Compound; Space group; Case; Functional; Remark; Result
silicon (100) surface in the 2×1 reconstruction with one chlorine atom bonded to each dimer atom; -; "C atom (in CH2; bonded to 2 H, and to 2 Si of the surface) of reacted CH2 (inserted into a surface Si-Si bond), coverage 0.85 per nm²"; HSE06 ΔSCF on r2SCAN+rVV10 geometries; "not checked against measurements; other products may be lower"; C 1s core-level shift with respect to C bound to 4 H atoms in gaseous CH₄ -1.68 eV
amorphous In-Ga-Zn oxide (In:Ga:Zn = 2:3:1); -; "O atom (bonded to 1 In, 2 Ga and 1 Zn; to 1 In, 1 Ga and 1 Zn without the defect; 3.75 Å from the defect) at interstitial H (charge -1; as a hydroxyl; nearest metals Ga at 2.6 Å, Ga at 2.6 Å, Ga at 2.8 Å, Ga at 3.4 Å and Zn at 3.4 Å)"; r²SCAN; "not checked against measurements; a learned potential made the glass; it may ionize in a larger cell; metals trap two of the electrons, and in HSE06 such forms are almost never as stable as charge +1; without the cell's charged background, about 0.2 eV higher per unit of positive charge; with the core hole its sign may differ"; "initial-state ΔBE(O 1s) vs. the O mean in the defect-free film 0.30 eV; change in the atom's initial-state O 1s binding energy on introducing the defect 0.47 eV"
amorphous In-Ga oxide (In:Ga = 1:5); -; "O atom (bonded to 1 In and 2 Ga; 3.95 Å from the defect) at interstitial H (charge +1; as a hydroxyl; nearest metals Ga at 2.3 Å, Ga at 2.5 Å, Ga at 2.6 Å, Ga at 3.0 Å and Ga at 3.2 Å)"; r²SCAN; "not checked against measurements; a learned potential made the glass; without the cell's charged background, about 0.2 eV higher per unit of positive charge; with the core hole its sign may differ"; "initial-state ΔBE(O 1s) vs. the O mean in the defect-free film -0.62 eV; change in the atom's initial-state O 1s binding energy on introducing the defect 0.14 eV"
near-interfacial V_O in an amorphous La₂O₃/SiO₂ bilayer, both layers amorphous; -; 5.8 Å into the amorphous La2O3 from interface 2, at a site bonded to 3 La; TASK; "one site in one model; shallow levels aren't counted; a lower structure may be missing"; "lowest-formation-energy charge state with the Fermi level at the valence band edge of amorphous La₂O₃ 2 e; stable charge state at the CBM of amorphous La₂O₃ 0.00 e"
H interstitial near the amorphous La₂O₃/amorphous HfO₂ interface; -; 6.3 Å into the amorphous La2O3 from interface 2, bonded to 1 O at charge +1, bonded to 4 La at charge -1; HSE; one site in one model; "net spin polarization N↑ − N↓ in charge state +1 0.00 Bohr magnetons; closest-neighbor bond length of the H atom, to O, charge state +1 0.967 Å; IAO atomic charge of H for the defect in charge state +1 0.35 e"
amorphous In-Zn-O with In:Zn = 1:5; -; "Zn atom (bonded to 4 O; 3.23 Å from the defect) at an O vacancy holding one H (charge -1; as H on metal; the missing O was bonded to 2 In and 1 Zn; nearest metals In at 1.7 Å, Zn at 1.8 Å, In at 2.6 Å, Zn at 2.8 Å and In at 3.0 Å)"; LAK on r2SCAN geometries; "such values missed their lab check; a learned potential made the glass; it may ionize in a larger cell; metals trap two of the electrons, and in HSE06 such forms are almost never as stable as charge +1"; zinc-67 quadrupolar coupling C_Q -22.1 MHz
cubic RuTi intermetallic; Pm3̄m; vacancy-assisted Ag migration, on Ti's site, paired with a vacancy of Ti; optB86b-vdW on r2SCAN geometries; "not checked against measurements; may not be converged with the cell's size"; vacancy–solute binding energy, positive for attraction -0.44 eV
transition state in the aqueous cleavage of the Zr-O bond of ZrF3-OSi(OH)3 (a cluster model of a silicate of Zr) by acid hydrolysis with H3O⁺; -; "3 further explicit waters, etchant at 1 mol/L, hydrolysis; at this point: Zr-O breaks"; ωB97M-V/SMD//B3LYP-D4; -; "Zr-O Wiberg bond order (bond to the leaving group) 0.14; IAO atomic charge at the Zr centre 1.87 e; leaving O atom charge (IAO) -0.87 e"
the reaction Si2H6* → SiH3SiH2* + H* on Mo(321) precovered with 5.4 Si per nm²; -; 1.11 nm² cell; harmonic transition-state theory on RPBE//rev-vdW-DF2; a bond is so stretched that an adsorbate may be little more than its pieces; log10 of the reverse rate coefficient in s⁻¹ per surface site at 300 °C, for unit coverages of the reacting species 5.3
the reaction Al(CH3CH(CH2)CH3)3I* + Cu* → Al(CH3CH(CH2)CH3)2I* + Cu(CH3CH(CH2)CH3)* on Al/Cu-terminated θ-CuAl2(101); -; -; harmonic transition-state theory on r2SCAN+rVV10//rev-vdW-DF2; "the same calculation in rev-vdW-DF2 missed its lab check on barriers; a bond is so stretched that an adsorbate may be little more than its pieces"; log10 of the reverse rate coefficient in s⁻¹ per surface site at 300 °C, for unit coverages of the reacting species -0.2
hydroxylated anatase TiO2(001), with 4.7 terminal OH per nm²; -; "O atom (bonded to H and P; donating an H bond to O; O-P 1.53 Å) of intact adsorbed BuPO3H2, coverage 0.78 per nm²"; r2SCAN ΔSCF on r2SCAN+rVV10 geometries; "not checked against measurements; the real surface's full reconstruction is left out"; "core-level O 1s binding-energy shift (relative to O bonded to H and P in gaseous BuPO3H2) -1.58 eV; initial-state part of the O 1s shift (relative to O bonded to H and P in gaseous BuPO3H2) 0.03 eV; final-state (screening) part of the O 1s shift (relative to O bonded to H and P in gaseous BuPO3H2) -1.61 eV"
RuH₂(PF₃)₄ adsorbed on Ru(0001) with an H precoverage of 10.1 nm⁻²; -; 1.59 nm² cell; RPBE//rev-vdW-DF2; "the same calculation in rev-vdW-DF2 missed its lab check on clean surfaces; an adsorbed state may be short-lived; it may split as it lands; the search may have missed a lower arrangement of the layer"; adsorbate binding energy (negative = attractive) 0.32 eV
GaN (gallium nitride); -; complex of a B dopant on a Ga site and a Be dopant on a Ga site (B(Ga)–Be(Ga)), charge 0, spin 1/2, about Cs symmetry, nucleus: Ga with 4 N at 1.94 to 1.98 Å, 4.02 Å from the atom with the most spin, mean of 2 alike; DD-PBE0 on HSE06 geometries; -; "⁶⁹Ga nuclear quadrupole coupling eQV_zz/h -8.59 MHz; atomic spin population (Voronoi partitioning) 0.005 electrons"
wurtzite AlN; P63mc; Ge on Al's site next to a vacancy of N, net spin 1 μB at charge -1 and 0 μB at charge -2, in a metastable form at charge -2; DD-r2SCAN; "one charge is never the lowest (negative U); a lower electronic state was found; such values missed their lab check"; emission FWHM at 0 K for hole capture in charge state -2 0.49 eV
Ag substituting for one Si atom at a depth of 2.6 Å in Si/Ti-terminated Ti₅Si₃(0001); -; -; rev-vdW-DF2; -; "height of Ag relative to the top atomic plane of the clean surface -2.55 Å; off-centre displacement of the silver atom 0.07 Å; distance between Ag and the closest Ti atom 2.62 Å; distance between Ag and the closest Si atom 2.90 Å; partial charge on Ag from Bader analysis -1.45 e; maximum host-atom displacement 0.14 Å"
SiCl₃OCH₃(ads) → SiCl₂OCH₃(ads) + Cl(ads) on clean Si-terminated ZrSi₂(021), axes c < a < b; -; -; RPBE//rev-vdW-DF2; the saddle is mainly another motion than the bond's breaking; transition-state level on the energy profile, with the gas-phase reactant as zero 0.96 eV